Computed values

When BaAgPO4 in P-421m is calculated with r²SCAN, the average electron effective mass is 0.56 mₑ.

We ran MGGAC on AlIn₄P₄Sb in #44 (at a pressure of 1 GPa) and found that its average electron effective mass is 0.17 mₑ.

When NiPtO4 in P-3m1 is calculated with TM (remark: doubtful: the gap is so narrow that the bands may be inverted), the average electron effective mass is 1.17 mₑ.

We ran rVV10 on C4Br2F6Te in C2/c (at 3 GPa) and found that its average electron effective mass is 3.40 mₑ.

We ran r²SCAN on scheelite-type LuVO4 in I41/a (+2.4% uniaxial strain along [100], other dimensions held) and found that its average electron effective mass is 2.26 mₑ.

We ran r²SCAN on chalcopyrite silver selenogallate in #122 (sheared by +2.25% between the [110] and [001] axes) and found that its average electron effective mass is 0.10 mₑ.

When fcc argon in #225 is calculated with optB86b-vdW, the average electron effective mass is 0.57 mₑ. Experimentally, it has an electron mass of 0.45 m_e (solid, from Wannier series of CH3I impurity, impurity exciton spectra).

We ran HSE06 on C₈H₂₄N₆NiO₄ in #2 (remark: doubtful) and found that its average electron effective mass is 5.56 mₑ.

We ran r²SCAN on 2H-gallium monoarsenide (biaxially strained by -1.5% in the (11-20) plane) (remark: doubtful: two programs disagree under PBEsol) and found that its average electron effective mass is 0.15 mₑ. In experiments on unstrained GaAs (cubic, F-43m), the electron mass is 0.067 m_e (300 K).

When C₄H₄N₈ in #14 (at a pressure of 1.5 GPa) is calculated with BEEF-vdW, the average electron effective mass is 1.75 mₑ.

We ran r²SCAN on Cs4KCuO2Te in P4/mmm and found that its average electron effective mass is 0.48 mₑ.

When BaSbS2F in P21/c is calculated with r²SCAN+D3(BJ), the average electron effective mass is 0.56 mₑ.